Calculated properties

Ag2TaNbO6 (space group Amm2) | SevenNet-0 (machine-learned potential) | lowest ω_opt(Γ) (< 0 if imaginary) 43.12 cm-1
Ba2MgCr3O9 (space group Fmm2, orthorhombic) | PBE+U | average volume per atom 12 Å3/atom
CdZnO2 (space group P3m1, trigonal), in the MgZnO2 lattice | HSE06 | calculated energy gap 0.8 eV
AlB2-type YB2, +1.5% [1-100] uniaxial strain, lateral dimensions fixed | PET-OMAD-S (machine-learned potential) | total energy per atom referenced to zero strain 2.460 meV atom⁻¹ | longitudinal stress in uniaxial tension (+) or compression (−) 4.421 GPa
Na2SO (space group P31m), -2% biaxial strain in the (0001) plane | MACE-MPA-0 (machine-learned potential) | average volume per atom 17 Å3/atom
CrReS6 (space group P4/m, tetragonal), P = 5 GPa | r2SCAN | average volume per atom 19 Å3/atom
ZnSn3O4, sheet | HSE06@PBE (remark: doubtful) | CBM depth below vacuum 2.6 eV
Ni2GeSi (space group P21/m, monoclinic), (001) biaxial strain, ε = +2% | LDA | average volume per atom 12 Å3/atom
CdI2-type NiO2, (0001) biaxial strain, ε = +1% | GW (G0W0@PBE) | calculated min. direct gap 1.690 eV
BiAs6 (space group C2/m) | PBEsol | average volume per atom 21 Å3/atom
SnGeSeS3 (space group P1, triclinic) | SevenNet-0 (machine-learned potential) | average volume per atom 29 Å3/atom
TiW2NbS8 (space group P3m1), +2% biaxial strain in the (0001) plane | PBE+D3(BJ) | lattice strain perpendicular to the (0001) planes -0.655 %
ZrTi3O8 (space group C222, orthorhombic), +0.5% uniaxial strain parallel to [010] | rev-vdW-DF2 | conduction-band effective mass 0.67 m₀
MgLa2BiO6 (space group R-3, rhombohedral), P = 4 GPa | PET-MAD-S 1.6 (machine-learned potential) | average volume per atom 14 Å3/atom
Na4HgTl3 (space group P-4m2, tetragonal) | PBEsol | average volume per atom 25 Å3/atom
In2Ga2As3Bi (space group P3m1, trigonal) | r2SCAN | calculated energy gap 0.0 eV